Calculated properties

Task: estimate the DFT-PBEsol result for hydrogen substituting for oxygen (H_{O}) in monoclinic hafnium(IV) oxide (P21/c) (threefold O site, charge -1, H relaxed off the site) (remark: rough, as an atom is too loosely held to be harmonic).
Answer: stretching force constant between H and Hf (the nearest Hf among the neighbors of H and of its starting site) 2.6 eV/Å², stretching force constant between H and Hf (the 2nd nearest Hf among the neighbors of H and of its starting site) 1.6 eV/Å², stretching force constant between H and Hf (the 3rd nearest Hf among the neighbors of H and of its starting site) 0.9 eV/Å², stretching force constant between H and O (the nearest O among the neighbors of H and of its starting site) 1.3 eV/Å², stretching force constant between H and O (the 2nd nearest O among the neighbors of H and of its starting site) 1.3 eV/Å² and stretching force constant between H and O (the 3rd nearest O among the neighbors of H and of its starting site) 1.2 eV/Å²